Computed values

[DFT-r2SCAN] Ga2O3 in the amorphous phase, Ga atom (neighbours O at 1.84, 1.84 and 1.94 Å; H at 1.54 Å; nearest metal Ga at 2.92 Å; 1.54 Å from the defect) at an O vacancy with one H 3.0 Å away (charge -1; as H on metal; the missing O was bonded to 3 Ga; the metals nearest to the vacant site are Ga at 1.5 Å, Ga at 1.8 Å, Ga at 2.3 Å, Ga at 3.2 Å and Ga at 3.5 Å) (remark: such values missed their lab check; a learned potential made the glass; metals trap two of the electrons): ⁷¹Ga QCC (C_Q) = -24.8 MHz, quadrupole asymmetry parameter η = 0.71
[LAK on r2SCAN geometries] amorphous oxide of Ga and Zn in the atomic ratio 1:1, Ga atom (bonded to 4 O; 3.27 Å from the defect) at an O vacancy holding two H (charge 0; as two H on metals; the missing O was bonded to 2 Ga and 1 Zn; nearest metals Ga at 1.8 Å, Zn at 2.0 Å, Zn at 3.0 Å, Zn at 3.1 Å and Ga at 3.2 Å) (remark: such values missed their lab check; a learned potential made the glass; includes a lasting rearrangement of the glass): ⁷¹Ga QCC (C_Q) = 5.9 MHz
[DFT-r2SCAN] amorphous oxide of In and Ga in the atomic ratio 1:5, Ga atom (bonded to 4 O; 3.73 Å from the defect) at an O vacancy (charge +2; the missing O was bonded to 1 In and 2 Ga; nearest metals Ga at 2.1 Å, Ga at 2.4 Å, In at 2.5 Å, Ga at 3.6 Å and Ga at 3.6 Å) (remark: such values missed their lab check; a learned potential made the glass; includes a lasting rearrangement of the glass): ⁷¹Ga QCC (C_Q) = -10.5 MHz, quadrupole asymmetry parameter η = 0.48
[LAK on r2SCAN geometries] amorphous oxide of In and Ga in the atomic ratio 1:1, Ga atom (bonded to 6 O at 1.86 to 2.21 Å), defect-free, quenched sample 6 (remark: such values missed their lab check; a learned potential made the glass): ⁷¹Ga QCC (C_Q) = -22.3 MHz
[HSE06 on r2SCAN geometries] amorphous In-Ga-Zn-O (In:Ga:Zn = 2:3:1), Ga atom (bonded to 4 O; 2.57 Å from the defect) at interstitial H (charge -1; as a hydroxyl; nearest metals Ga at 2.6 Å, Ga at 2.6 Å, Ga at 2.8 Å, Ga at 3.4 Å and Zn at 3.4 Å) (remark: such values missed their lab check; a learned potential made the glass; it may ionize in a larger cell; metals trap two of the electrons, and in HSE06 such forms are almost never as stable as charge +1): ⁷¹Ga QCC (C_Q) = -12.7 MHz
[HSE06 on r2SCAN geometries] amorphous In-Ga-Zn-O (In:Ga:Zn = 1:1:2), Ga atom (bonded to 4 O; 3.07 Å from the defect) at an O vacancy (charge +2; the missing O was bonded to 1 In and 2 Zn; nearest metals Zn at 2.0 Å, Zn at 2.4 Å, In at 2.7 Å, Ga at 3.1 Å and Ga at 3.5 Å) (remark: such values missed their lab check; a learned potential made the glass): ⁷¹Ga QCC (C_Q) = 33.5 MHz
[LAK on r2SCAN geometries] amorphous In-Ga-Zn-O (In:Ga:Zn = 3:2:1), Ga atom (bonded to 4 O; 3.53 Å from the defect) at an O vacancy (charge +2; the missing O was bonded to 1 In, 2 Ga and 1 Zn; nearest metals In at 2.3 Å, Ga at 2.3 Å, Ga at 2.4 Å, Zn at 2.9 Å and Ga at 3.0 Å) (remark: such values missed their lab check; a learned potential made the glass): ⁷¹Ga QCC (C_Q) = 11.8 MHz
[HSE06 on r2SCAN geometries] amorphous In-Ga-Zn-O (In:Ga:Zn = 1:2:1), Ga atom (bonded to 5 O; to 4 O without the defect; 3.02 Å from the defect) at an O vacancy with one H 3.9 Å away (charge -1; as H on metal; the missing O was bonded to 1 In and 2 Ga; the metals nearest to the vacant site are In at 1.4 Å, Ga at 1.7 Å, Zn at 2.2 Å, Ga at 2.8 Å and Zn at 3.6 Å) (remark: such values missed their lab check; a learned potential made the glass; metals trap two of the electrons, and in HSE06 such forms are almost never as stable as charge +1): ⁷¹Ga QCC (C_Q) = -13.1 MHz
[LAK on r2SCAN geometries] amorphous oxide of Ga and Zn in the atomic ratio 1:2, Ga atom (bonded to 4 O; 3.48 Å from the defect) at interstitial H (charge +1; as a hydroxyl; nearest metals Ga at 2.5 Å, Zn at 2.6 Å, Zn at 2.7 Å, Ga at 2.8 Å and Zn at 3.0 Å) (remark: such values missed their lab check; a learned potential made the glass; includes a lasting rearrangement of the glass): ⁷¹Ga QCC (C_Q) = 12.1 MHz
[DFT-r2SCAN] amorphous oxide of In and Ga in the atomic ratio 1:2, Ga atom (bonded to 5 O; 3.53 Å from the defect) at interstitial H (charge +1; as a hydroxyl; nearest metals Ga at 2.5 Å, In at 2.6 Å, Ga at 2.7 Å, Ga at 2.8 Å and In at 3.2 Å) (remark: such values missed their lab check; a learned potential made the glass): ⁷¹Ga QCC (C_Q) = 18.5 MHz, quadrupole asymmetry parameter η = 0.28
[HSE06 on r2SCAN geometries] amorphous In-Ga-Zn-O (In:Ga:Zn = 1:4:1), Ga atom (bonded to 4 O; 4.00 Å from the defect) at an O vacancy holding one H (charge -1; as H on metal; the missing O was bonded to 3 Ga and 1 Zn; nearest metals Ga at 1.5 Å, Ga at 1.8 Å, Zn at 2.2 Å, Ga at 2.4 Å and Zn at 3.4 Å) (remark: such values missed their lab check; a learned potential made the glass; it may ionize in a larger cell; metals trap two of the electrons, and in HSE06 such forms are almost never as stable as charge +1): ⁷¹Ga QCC (C_Q) = 19.1 MHz
[DFT-r2SCAN] amorphous oxide of Ga and Zn in the atomic ratio 2:1, Ga atom (bonded to 4 O; 3.52 Å from the defect) at an O vacancy (charge 0; the missing O was bonded to 2 Ga and 1 Zn; nearest metals Ga at 1.4 Å, Ga at 1.7 Å, Zn at 2.3 Å, Ga at 3.1 Å and Ga at 3.1 Å) (remark: such values missed their lab check; a learned potential made the glass): ⁷¹Ga QCC (C_Q) = 25.0 MHz, quadrupole asymmetry parameter η = 0.58
[LAK on r2SCAN geometries] amorphous Ga-Zn oxide (Ga:Zn = 5:1), Ga atom (bonded to 4 O; 3.84 Å from the defect) at interstitial H (charge -1; as H on metal; nearest metals Ga at 1.6 Å, Ga at 2.1 Å, Ga at 2.5 Å, Ga at 3.0 Å and Ga at 3.7 Å) (remark: such values missed their lab check; a learned potential made the glass; usually not the lowest form at this charge; includes a lasting rearrangement of the glass): ⁷¹Ga QCC (C_Q) = 8.2 MHz
[HSE06 on r2SCAN geometries] amorphous In-Ga-Zn-O (In:Ga:Zn = 2:1:1), Ga atom (bonded to 4 O; to 5 O without the defect; 2.17 Å from the defect) at an O vacancy (charge +2; the missing O was bonded to 1 In, 2 Ga and 1 Zn; nearest metals In at 1.9 Å, Ga at 2.2 Å, Zn at 2.2 Å, Ga at 2.3 Å and Zn at 2.9 Å) (remark: such values missed their lab check; a learned potential made the glass): ⁷¹Ga QCC (C_Q) = -10.7 MHz
[r2SCAN with semicore states] amorphous In-Ga-Zn-O (In:Ga:Zn = 1:3:2), Ga atom (bonded to 4 O at 1.80 to 1.91 Å), defect-free, quenched sample 8 (remark: such values missed their lab check; a learned potential made the glass): ⁷¹Ga QCC (C_Q) = 23.4 MHz
[LAK on r2SCAN geometries] amorphous In-Ga-Zn-O (In:Ga:Zn = 1:3:6), Ga atom (bonded to 4 O at 1.81 to 1.92 Å), defect-free, quenched sample 5 (remark: such values missed their lab check; a learned potential made the glass): ⁷¹Ga QCC (C_Q) = -19.5 MHz